We ran GGA-PBEsol on the point defect V_Zn⁰ in BaCaS3Zn (Cmcm) (36-atom cell, from the pure elements) (remark: doubtful) and found that its energy of formation is 3.77 eV.

When HfIr4Ni4Zr3 (Cm) is calculated with r²SCAN+rVV10, the mean atomic volume is 15.6 Å3/atom.

When Ca3Al2Si2 (Immm) is calculated with r²SCAN+rVV10, the DOS within ~0.2 eV of EF is 0.253 states/eV per atom.

We ran GGA-PBEsol on the point defect Se_As in AsIn6Sb5 (C2) (1 in 4) and found that its computed HOMO-LUMO gap is 0.000 eV.

When In2AlGa3P6 (Cm) is calculated with GGA-PBEsol, the formation energy per atom is -0.21 eV per atom.

We ran PBEsol+DMFT on the point defect Mg_Ti in D022 Al3Ti (20% Mg) and found that its largest paramagnetic-state d-shell local moment at long times is 0.158 Bohr magnetons and its highest instantaneous on-site magnetic moment of the d electrons is 1.667 Bohr magnetons.

When the point defect V_Pt⁰ (site 3 of 3) in Al3La2Pt4Sc (P-4m2) (30-atom cell, from the pure elements) is calculated with HSE (remark: doubtful: it includes the strain energy of another functional's geometry), the energy of formation is 3.43 eV.

When a (001)-oriented surface of CuGeTa (Pnma) (14.7 Å film) is calculated with HSE12s+SOC, the DOS within ~0.2 eV of EF is 0.311 states/eV per atom.